DFT results

According to r2SCAN+rVV10, the etch step (*Ge)3GeBr + H(g) → (*Ge)2GeHBr + *Ge• (H• breaking the Ge-Ge back bond) on Br/Ge(111) at a coverage of one Br on every top-layer Ge atom (1.25 nm² slab model) (remark: the saddle may be that of another motion) has a dipole change Δμ per cell along the outward surface normal (TS minus starting surface) of -0.01 e Å and a Hirshfeld atomic charge q(H) of the reacting atom at the TS of -0.07 e.

At the r2SCAN+rVV10 level, the reaction O-Si(SiCl3)Cl2* + H2O2 → O-Si(SiCl3)Cl(OOH)* + HCl (co-reactant's ligand exchange; following O-H* + Si2Cl6 → O-Si(SiCl3)Cl2* + HCl; the grafted Si is bonded to one O of the surface; SiCl3 = trichlorosilyl) on (101) surface of α-cristobalite SiO2 with 4.9 Q³ silanols per nm² (lateral cell size 1.63 nm²) shows a μ_after − μ_before for the surface in this step (per cell, outward component, without any gaseous product) of -0.26 e Å.

At the r2SCAN+rVV10 level, the etch step *In + *OH + HF(g) + HF(g) → *In-F + HF(g) + H2O(g) (HF turning OH into H2O, with a second HF as the proton's relay) on bixbyite-phase In2O3(111) after hydroxylation, with 3.4 μ-OH per nm² (1.78 nm² slab model) shows a Δμ⊥ per cell (outward positive, post-step minus pre-step surface, any gas product gone) of -0.24 e Å.

At the r2SCAN+rVV10 level, the etch step (*Si)GeH3 → *SiH + GeH2(g) (GeH2 leaving; once the site has reacted with 2 H2) on Si0.5Ge0.5(100)-(2×1):H (one H per dimer atom) (before its 1.53 and 2.40 Å bonds break, the reacting Ge has bonded neighbors H at 1.53, 1.53, 1.54 Å and Si at 2.40 Å, simulation cell area 1.22 nm²) (remark: may include the relief of strain in an etched pit; one random arrangement of the alloy) shows a Δμ⊥ per cell (outward positive, post-step minus pre-step surface, any gas product gone) of 0.03 e Å.